Q: What does r²SCAN with HSE06 band edges give for promethium on the zinc site (PmZn) in ordered Mg0.25Zn0.75Se in I-42m, no. 121 (4d site at (0, 0.5, 0.25), at the chemical potential limit giving the lowest defect formation energy)?
A: The formation energy ΔE_f with the Fermi level at the center of the bandgap is 1.07 eV.

Task: estimate the r²SCAN with HSE06 band edges result for a strontium vacancy (VSr) in Sr3GaN3 (strontium gallium nitride) in P6_3/m, no. 176 (growth conditions giving the lowest defect formation energy) (remark: further charges may be stable).
Answer: formation energy ΔE_f with the Fermi level at the center of the bandgap 4.12 eV